Compound; Space group; Theory; Remark; Result
Ti3Co4As4; Pm; r²SCAN; -; "average QTAIM atomic volume of Ti 10.1 Å^3; average QTAIM atomic volume of Co 12.5 Å^3; average QTAIM atomic volume of As 19.3 Å^3"
monoclinic Ba2P2S6 (barium hexathiodiphosphate(IV)); P21/c; r2SCAN+SOC; -; "VB spin splitting 0.00 meV; spin-splitting coefficient α_VB 0.00 eV Å; spin splitting of the conduction band 0.00 meV; conduction band spin splitting parameter α_c 0.00 eV Å"
tetragonal LaNdOs2P2O2; P4mm; HSE06; 4f levels left out; calculated energy band gap 0.00 eV
monoclinic Mg8Pd2Zn; C2/m; r²SCAN; -; bulk modulus K 54 GPa
rhombohedral HfTi4S8; R-3m; r²SCAN; -; mean atomic volume 18.7 Å3/atom
tetragonal Mg2Au2Al; P4/mbm; r²SCAN; -; "ε_2^inter(3 eV) 3.7; ε_2^inter(5 eV) 2.9"
hexagonal La7Ge3; P63mc; r²SCAN; -; shortest La–Ge distance 3.11 angstrom
Sc4ZnIn3; P4/mmm; r²SCAN; -; "shear modulus of elasticity 37.2 GPa; E-modulus 95.6 GPa; ν 0.28; crystallographic density D_x 5.73 g/cm3; B 74.0 GPa; universal anisotropy 3.0"
cubic Ag3Bi4O12; Im-3; r²SCAN; -; magnetic moment 0.00 μ_B/atom
tetragonal YRh2P2; P4/nmm; r²SCAN; -; "position of the reflectivity dip 480 nm; reflectance at the local minimum of the reflection spectrum 41 %"
monoclinic NaTlNpCl5; C2/c; r2SCAN+rVV10; -; ΔH_f -2.01 eV per atom
rhombohedral La2Mg16Pd; R3m; r²SCAN; -; "zz component of the Pd electric-field-gradient tensor in its principal axis system 1.84 ×10²¹ V/m²; η_Q(Pd) 0.00; size of the Pd NMR quadrupolar coupling C_Q 29.4 MHz; frequency of the uppermost Pd NQR line 8.82 MHz"
monoclinic Fe5O7; Cm; r2SCAN+U; -; "Fe 3d electron count per atom (filled states) 5.8; occupied Fe 3d band center relative to the valence band maximum -6.47 eV; O 2p electron count per atom (filled states) 5.2; occupied O 2p band center relative to the valence band maximum -4.38 eV"
orthorhombic Mg(XeF2)2(AsF6)2; Pbam; r2SCAN+rVV10 shifted to the HSE06 gap; -; "zero-frequency electronic refractive index 1.49; high-frequency relative permittivity 2.23; refractive index at 589 nm 1.51; long-wavelength refractive-index anisotropy 0.166; Δn(589 nm) 0.179; Abbe no. 51"
monoclinic BaPd2SnS4; C2; r²SCAN; -; energy offset between the first and second valence bands 0.40 eV
Ra3Mn2S6; I4/mmm; r2SCAN+rVV10; -; magnetic moment 0.00 μ_B/atom
monoclinic KCN4HO5; Cc; r²SCAN; -; "effective electron mass in the b direction 3.6 m₀; conduction-band effective mass at 8° from the normal to the (001) plane 6.1 m₀; electron effective mass m_e* at 8° from a 9.2 m₀"
monoclinic La8FeSn2; C2/m; r²SCAN; -; "Sn 5s electron count per atom (filled states) 1.3; band center ε_5s − E_F of occupied Sn states -7.21 eV; Sn 5p electron count per atom (filled states) 2.8; band center ε_5p − E_F of occupied Sn states -1.99 eV"
orthorhombic Pd2Ge; Pnma; r²SCAN; -; ΔH_f -0.51 eV per atom
RhPtCuGa; F-43m; r²SCAN; -; "real permittivity ε′ at 633 nm 1.1; imaginary part of the dielectric constant at a wavelength of 633 nm 24"
tetragonal La2Ni4PdP3; P-4m2; r²SCAN; -; ⟨ε_2^inter⟩ (800–2500 nm) 23
trigonal Co2S3 (dicobalt trisulfide); P-31c; r²SCAN; -; g(E_F) 0.31 per eV per atom
ZrTaS4; P2/m; r2SCAN+rVV10; -; "perceptual lightness L* 67; redness (a*) -5; CIELAB b* 2; metric chroma C*_ab 6"
D024 DyAl3; -; r²SCAN; metallic, and in good metals electrons carry most of the heat; "κ_e (Wiedemann–Franz, 300 K) 57 W m-1 K-1; B/G 1.19; longitudinal wave velocity 5.70 km s⁻¹; v_t 3.59 km s⁻¹; Debye-averaged speed of sound 3.95 km s⁻¹; θ_D 440 K; minimum lattice contribution to the thermal conductivity 1.0 W m-1 K-1"